DFT results

When La5InAl2 [I4/mcm] is calculated with r²SCAN, the plasma frequency is 1.84 eV, the √⟨v_F²⟩ is 2.33 ×10⁵ m/s, the bulk resistivity × electron mean free path is 37.0 ×10⁻¹⁶ Ω m², the ω_p,min is 1.68 eV, the maximum plasma frequency is 1.92 eV and the ρ_0λ along the best axis is 33.4 ×10⁻¹⁶ Ω m².
When Ca2Au7Al3 [P2/m] is calculated with r²SCAN, the plasma frequency is 5.52 eV, the √⟨v_F²⟩ is 7.91 ×10⁵ m/s, the bulk resistivity × electron mean free path is 13.8 ×10⁻¹⁶ Ω m², the ω_p,min is 4.76 eV, the maximum plasma frequency is 6.36 eV and the ρ_0λ along the best axis is 11.2 ×10⁻¹⁶ Ω m².
We ran r2SCAN+rVV10 on La6RhTe2 [P-62m] and found that its plasma frequency is 2.13 eV, its √⟨v_F²⟩ is 2.67 ×10⁵ m/s, its bulk resistivity × electron mean free path is 30.9 ×10⁻¹⁶ Ω m², its ω_p,min is 1.75 eV, its maximum plasma frequency is 2.73 eV and its ρ_0λ along the best axis is 20.3 ×10⁻¹⁶ Ω m².
When Na3AgU2S6 [C2/m] is calculated with r²SCAN, the plasma frequency is 0.38 eV, the √⟨v_F²⟩ is 1.12 ×10⁵ m/s, the bulk resistivity × electron mean free path is 406 ×10⁻¹⁶ Ω m², the ω_p,min is 0.13 eV, the maximum plasma frequency is 0.46 eV and the ρ_0λ along the best axis is 278 ×10⁻¹⁶ Ω m².
We ran r²SCAN on Pt3Zn2Al [P-3m1] and found that its plasma frequency is 7.42 eV, its √⟨v_F²⟩ is 8.76 ×10⁵ m/s, its bulk resistivity × electron mean free path is 8.23 ×10⁻¹⁶ Ω m², its ω_p,min is 7.24 eV, its maximum plasma frequency is 7.51 eV and its ρ_0λ along the best axis is 8.03 ×10⁻¹⁶ Ω m².
We ran r²SCAN on Sc2HfNiIr2Al3 [Amm2] and found that its plasma frequency is 4.15 eV, its √⟨v_F²⟩ is 4.33 ×10⁵ m/s, its bulk resistivity × electron mean free path is 13.9 ×10⁻¹⁶ Ω m², its ω_p,min is 2.48 eV, its maximum plasma frequency is 5.97 eV and its ρ_0λ along the best axis is 7.60 ×10⁻¹⁶ Ω m².
We ran r²SCAN on Mg2PdAu [P4/mmm] and found that its plasma frequency is 7.77 eV, its √⟨v_F²⟩ is 11.4 ×10⁵ m/s, its bulk resistivity × electron mean free path is 9.61 ×10⁻¹⁶ Ω m², its ω_p,min is 7.53 eV, its maximum plasma frequency is 7.89 eV and its ρ_0λ along the best axis is 9.37 ×10⁻¹⁶ Ω m².
We ran r²SCAN on BaCa2Ag2Sn2 [R-3m] and found that its plasma frequency is 0.97 eV, its √⟨v_F²⟩ is 3.19 ×10⁵ m/s, its bulk resistivity × electron mean free path is 179 ×10⁻¹⁶ Ω m², its ω_p,min is 0.89 eV, its maximum plasma frequency is 1.01 eV and its ρ_0λ along the best axis is 168 ×10⁻¹⁶ Ω m².